Calculated properties

monoclinic NdNbO4 (space group P2/c) by r2SCANh (remark: without LO-TO splitting) => top optical phonon 813 cm⁻¹
tetragonal Ba4PdAs2 (space group I-42d), (112) facet by r2SCAN+rVV10 => surface energy 0.65 J/m²
tetragonal Ca2BAsN4 (space group I-4) by r²SCAN => volume 11.2 Å³ per atom
Lu3HfV3OsB16 (space group Pm) by HSE => density 8.79 g/cm³, energy above competing phases 28 meV/atom
Cs9Sc(BO3)4 (space group C2), (101) surface by r²SCAN (remark: perhaps lowered by a distortion) => surface energy 0.24 J/m²
cubic Zr4Pd4Sn3Sb (space group P-43m) by r²SCAN => calculated band gap 0.00 eV
ZnAlNOF6 (space group C2/m) by r²SCAN => density 3.12 g/cm³, energy above competing phases -1 meV/atom, cohesive energy 4.26 eV/atom
CsCl-type RuAl, (210) facet by r²SCAN => work function 4.33 eV
tetragonal TaNi2B2 (space group I4/mmm), (112) facet by r²SCAN => surface energy 2.69 J/m²
tetragonal MgZnO2 (space group P4/nmm) by r²SCAN => energy of formation -2.25 eV per atom
rhombohedral TaW3O12(NO2) (space group R-3m) by r2SCAN+U => density 5.83 g/cm³, energy above competing phases 63 meV/atom
TiIr2Be (space group Fm-3m) by GGA-PBEsol => net moment 0.00 μB per atom
tetragonal Ca2TiO4 (space group I4/mmm), (110) facet by r²SCAN => surface energy 0.94 J/m²
WAlB MAB phase, (150) facet by r²SCAN => surface energy 2.20 J/m²
Au2SbAsTe2 (space group P1) by r2SCAN+rVV10 (remark: without scattering by electrons; metallic, and in good metals electrons carry most of the heat; the lattice part leaves out scattering by electrons, so may be too high) => lattice thermal conductivity along a at 300 K by the Boltzmann equation in r2SCAN 4.05 W/(m K), lattice thermal conductivity along b at 300 K by the Boltzmann equation in r2SCAN 1.96 W/(m K), lattice thermal conductivity along c at 300 K by the Boltzmann equation in r2SCAN 3.65 W/(m K), mean lattice thermal conductivity with one isotope of each element at 300 K by the Boltzmann equation in r2SCAN 3.09 W/(m K), lattice thermal conductivity in its best direction at 300 K by the Boltzmann equation in r2SCAN 4.95 W/(m K)
trigonal Hg2Ta3Se6 (space group P3m1) by r2SCAN+rVV10 => bulk modulus 39 GPa